Within HSE06, a Cl_C-Ti_Si pair in 4H-CSi (4H polytype, charge +1, spin 1, on the quasi-cubic site of C and the quasi-cubic site of Si, about Cs symmetry, nucleus: Si with 4 C at 1.89 to 1.90 Å and 1 Si at 2.62 Å, 5.75 Å from the atom with the most spin, mean of 2 alike) (remark: the ground state is unsure) is found to have a net spin on the atom (in its Voronoi cell) of 0.064 electrons, a net s spin on the atom (in its PAW sphere) of 0.002 electrons, a net p spin on the atom (in its PAW sphere) of 0.003 electrons and a net d spin on the atom (in its PAW sphere) of 0.017 electrons.